Within r²SCAN+rVV10 on rev-vdW-DF2 geometries, an ordered monolayer of the carboxylic acid C9H18O2 (R-COOH → RCOO* + ½ H2, R = octyl) on adsorbate-free Mo(110) surface (coverage 4.09 molecules nm⁻², 2 per surface cell) (remark: not checked against measurements) is found to have a work function of the uncoated surface of 4.77 eV.
Within BEEF-vdW on rev-vdW-DF2 geometries, an ordered monolayer of the thiol C6H6S (R-SH → RS* + ½ H2, R = phenyl) on adsorbate-free Cu(100) surface (coverage 4.51 molecules nm⁻², 2 per surface cell) (remark: not checked against measurements) is found to have a work function of the uncoated surface of 4.73 eV.
Within optB88-vdW on rev-vdW-DF2 geometries, an ordered monolayer of the phosphonic acid C18H39O3P (R-PO(OH)2 → RPO3* + H2, R = octadecyl) on adsorbate-free W(110) surface (coverage 4.72 molecules nm⁻², 1 per surface cell) (remark: not checked against measurements; noisy by about 0.05 eV) is found to have a work function of the uncoated surface of 5.07 eV.
Within optB88-vdW on rev-vdW-DF2 geometries, an ordered monolayer of the carboxylic acid C7H6O2 (R-COOH → RCOO* + ½ H2, R = phenyl) on adsorbate-free Ru(0001) surface (coverage 4.54 molecules nm⁻², 2 per surface cell) (remark: not checked against measurements; noisy by about 0.05 eV) is found to have a work function of the uncoated surface of 5.32 eV.
An ordered monolayer of the sulfonic acid C12H26O3S (R-SO3H → RSO3* + ½ H2, R = dodecyl) on clean TiN(100) surface (coverage 3.74 molecules nm⁻², 1 per surface cell) was studied in optB88-vdW on rev-vdW-DF2 geometries (remark: not checked against measurements; noisy by about 0.05 eV), where its work function of the uncoated surface equals 3.20 eV.
An ordered monolayer of the thiol C12H10S (R-SH → RS* + ½ H2, R = biphenyl-4-yl) on adsorbate-free Au(111) surface (coverage 3.43 molecules nm⁻², 1 per surface cell) was studied in BEEF-vdW on rev-vdW-DF2 geometries (remark: not checked against measurements; without the herringbone reconstruction), where its work function of the uncoated surface equals 5.37 eV.